DFT results

When AlTi2 in P63/mmc is calculated with LDA, the density of states within about 0.2 eV of the Fermi level is 1.097 states/eV per atom. We ran rev-vdW-DF2 on Ca3In2Ga in Cmmm and found that its density of states within about 0.2 eV of the Fermi level is 0.449 states/eV per atom. When PdNi2Ge in P4/mmm is calculated with PBEsol, the density of states within about 0.2 eV of the Fermi level is 0.523 states/eV per atom, the mean Fermi velocity is 1.679 10⁵ m/s, the shear modulus (Hill average) is 83.31 GPa, the Young's modulus (Hill average) is 220.3 GPa, the elastic constant C11 is 291.1 GPa and the elastic constant C12 is 163.4 GPa. We ran LDA on In2LiPtTi2 in P-6m2 (lattice fixed to that of Ti2PtPdIn2) and found that its density of states within about 0.2 eV of the Fermi level is 0.786 states/eV per atom. We ran LDA on AlIn3Se6 in R3 ((0001) plane strained biaxially by +1.5%, remaining dimensions unchanged) and found that its density of states within about 0.2 eV of the Fermi level is 0.146 states/eV per atom. When AuSrAs in P-6m2 (lattice fixed to that of SrAuP) is calculated with PBEsol, the density of states within about 0.2 eV of the Fermi level is 0.253 states/eV per atom. When TiSnTaSe6 in P3m1 is calculated with LDA, the density of states within about 0.2 eV of the Fermi level is 0.357 states/eV per atom. We ran PBEsol on Mo2GeSi3 in Amm2 and found that its density of states within about 0.2 eV of the Fermi level is 0.097 states/eV per atom, its shear modulus (Hill average) is 179.8 GPa, its Young's modulus (Hill average) is 419.3 GPa, its Drude plasma energy (mean over directions) is 2.345 eV, its resistivity times mean free path, ρλ (mean over directions) is 53.43 10⁻¹⁶ Ω m² and its Poisson's ratio (Hill average) is 0.166. When Al3NiSc3Si2 in P-62m is calculated with r2SCAN, the density of states within about 0.2 eV of the Fermi level is 0.407 states/eV per atom. When BiMg2N in R-3m is calculated with PBEsol, the density of states within about 0.2 eV of the Fermi level is 0.121 states/eV per atom. When HfNbAsP in P63mc (on the lattice of HfZrAsP) is calculated with HSE06, the density of states within about 0.2 eV of the Fermi level is 0.403 states/eV per atom. We ran rVV10 on ReSn2S2Se4 in P3m1 and found that its density of states within about 0.2 eV of the Fermi level is 0.390 states/eV per atom, its shear modulus (Hill average) is 17.10 GPa, its Young's modulus (Hill average) is 43.79 GPa, its elastic constant C11 is 89.23 GPa, its elastic constant C12 is 23.63 GPa and its elastic constant C13 is 16.95 GPa. We ran PBEsol on MgMoZr2 in P4/mmm and found that its density of states within about 0.2 eV of the Fermi level is 0.934 states/eV per atom, its mean Fermi velocity is 3.293 10⁵ m/s, its Drude plasma energy (mean over directions) is 4.286 eV, its Drude plasma energy (in the basal plane) is 4.458 eV, its Drude plasma energy (along c) is 3.921 eV and its resistivity times mean free path, ρλ (mean over directions) is 11.53 10⁻¹⁶ Ω m². We ran r2SCAN on TiAlSi in Cmcm and found that its density of states within about 0.2 eV of the Fermi level is 0.395 states/eV per atom, its Drude plasma energy (mean over directions) is 4.462 eV and its resistivity times mean free path, ρλ (mean over directions) is 15.00 10⁻¹⁶ Ω m². We ran PBEsol on CuMo in Pmma and found that its density of states within about 0.2 eV of the Fermi level is 0.724 states/eV per atom, its mean Fermi velocity is 3.889 10⁵ m/s, its Drude plasma energy (mean over directions) is 5.594 eV and its resistivity times mean free path, ρλ (mean over directions) is 7.973 10⁻¹⁶ Ω m². When CaInAlGe2 in P3m1 is calculated with HSE06, the density of states within about 0.2 eV of the Fermi level is 0.064 states/eV per atom, the shear modulus (Hill average) is 32.72 GPa, the Young's modulus (Hill average) is 81.63 GPa, the elastic constant C11 is 112.1 GPa, the elastic constant C12 is 35.77 GPa and the elastic constant C13 is 28.09 GPa. When AlBiS2 in P2/c is calculated with r2SCAN, the density of states within about 0.2 eV of the Fermi level is 0.107 states/eV per atom. When PdRuAl2 in Fm-3m is calculated with PBEsol, the density of states within about 0.2 eV of the Fermi level is 0.345 states/eV per atom. We ran WC+SOC on HfAl5 in Cmmm (+2% uniaxial strain along [001], other dimensions held) and found that its density of states within about 0.2 eV of the Fermi level is 0.541 states/eV per atom. When La4GeP in P4/mmm is calculated with MS-PBEl, the density of states within about 0.2 eV of the Fermi level is 0.755 states/eV per atom. We ran PBEsol on GeSi8C in R3m ((10-10) in-plane biaxial strain of +0.5%) and found that its density of states within about 0.2 eV of the Fermi level is 0.092 states/eV per atom, its energy relative to the unstrained cell is 0.575 meV/atom and its mean in-plane stress, positive in tension is 1.010 GPa. We ran PBEsol on Ag2CuSr3As3 in R32 ((10-10) plane strained biaxially by -3%, remaining dimensions unchanged) and found that its density of states within about 0.2 eV of the Fermi level is 0.198 states/eV per atom, its energy relative to the unstrained cell is 19.27 meV/atom and its mean in-plane stress, positive in tension is -4.698 GPa. When AgAu5 in P-62m is calculated with PBEsol, the density of states within about 0.2 eV of the Fermi level is 0.292 states/eV per atom. When Ti2BaN3 in Immm (lattice fixed to that of CaTi2N3) is calculated with TM, the density of states within about 0.2 eV of the Fermi level is 0.280 states/eV per atom.